Calculated properties

CdGa4P4S (R3m), +1.5% biaxial strain in the (10-10) plane by HSE06 hybrid DFT => computed minimum direct band gap 2.142 eV, energy difference ΔE with respect to the unstrained lattice 4.491 meV/atom, average in-plane stress (σxx + σyy)/2 (tensile > 0) 2.200 GPa
H4CoNBr3 (P63, hexagonal) by r2SCAN meta-GGA => net magnetic moment μ 0.33 μ_B/atom
AgLiRb2Br2Cl2 (Pmm2, orthorhombic) by GGA-PBEsol => harmonic mean of the directional hole effective masses 1.016 m_e, median optical transition energy 8.466 eV
In2SeS (P-6m2, hexagonal), under biaxial strain of +1% in the (0001) plane by r2SCAN+D3(BJ) => cell parameter a 3.986 Å, length of lattice vector c 16.52 Å, crystal density 4.979 g cm⁻³, avg. NN distance rNN 2.592 Å, shortest bond length from In to its first coordination sphere 2.550 Å, d_max from In to its first coordination shell 2.796 Å
Bi (Pnma, orthorhombic), under an applied pressure of 6 GPa by optPBE-vdW (remark: doubtful) => density of electronic states g(E) within roughly 0.2 eV on either side of the Fermi level 0.475 states/eV per atom, mean magnitude of the group velocity on the Fermi surface 11.18 10⁵ m/s
AgNiBa6 (P-31c, trigonal) by r2SCAN meta-GGA => K0 12 GPa
NbFeBiSrO6 (R3, rhombohedral), under biaxial strain of -0.75% in the (0001) plane by GGA-PBEsol => max. atomic spin moment ms 3.480 Bohr magnetons, energy difference ΔE with respect to the unstrained lattice 0.997 meV/atom, average in-plane stress (σxx + σyy)/2 (tensile > 0) -1.713 GPa
Sr2SiGeH12 (R-3m, rhombohedral), +2.4% (0001) biaxial strain, out-of-plane dimension fixed by HSE06 hybrid DFT => avg. NN distance rNN 1.748 Å, shortest bond length from Si to its first coordination sphere 1.599 Å, d_max from Si to its first coordination shell 1.599 Å
Sc2CrAg (P4/mmm) by vdW-DF-cx => net magnetic moment μ 0.51 μ_B/atom
FePd3Cu (Cmcm) by MACE-MPA-0 (machine-learned potential) => E_form -0.12 eV/atom
C10H16O5 (P1, triclinic), under an applied pressure of 2 GPa by HSE06+D3 => computed minimum direct band gap 7.461 eV
CoWGe (Pnma, orthorhombic) by GGA-PBEsol => density of electronic states g(E) within roughly 0.4 eV on either side of the Fermi level 0.726 states/eV per atom
SnZn2Te4 (I-42m, tetragonal) by r2SCAN meta-GGA => electron effective mass 0.41 m_e
FeMnCo2Pt8 (P-31m) by HISS => net magnetic moment μ 1.25 μ_B/atom
Al4CuPtLa2 (Amm2, orthorhombic) by HSE06 hybrid DFT => density of electronic states g(E) within roughly 0.2 eV on either side of the Fermi level 0.269 states/eV per atom
Mn2Co2Ni3 (Cmmm) by HSE06 hybrid DFT (remark: not the ground state) => density of electronic states g(E) within roughly 0.2 eV on either side of the Fermi level 0.378 states/eV per atom, spin polarization near EF -42.36 %, max. atomic spin moment ms 3.930 Bohr magnetons